formula  symmetry  system  theory  result
monoclinic Ge2Sb2S2Te3  No. 8  -  PBE  volume 30.4 Å³ per atom
Hf3TiO8  Amm2  -  PBE  formation energy -3.34 eV per atom
alpha-Bi2SeO5  -  -1.5% biaxial strain in the (100) plane  rev-vdW-DF2  mean electron effective mass 0.81 electron masses
Zn6GaBi  R-3m  -  PET-OMat-S (machine-learned potential)  formation energy 0.12 eV per atom